Computed values

| crystal | case | method | remark | d_min(Ge–Ge) [Å] | maximum bond distance r_max(Ge–Ge) [Å] | length of the Ge-Zr bond to the adsorbed species [Å] |
|---|---|---|---|---|---|---|
| clean Ge(100)-p(2×2) surface with asymmetric dimers | surface Ge atom (bonded to 4 Ge, and to Zr of the adsorbate; 1.7 Å below the adsorbate-free surface's top heavy atom) beside the adsorbed product of the step Zr(NMe2)4 → Zr(NMe2)3* + NMe2*, 0.78 nm⁻² coverage | r2SCAN+rVV10 | the product may have lower forms | 2.45 | 2.53 | 3.22 |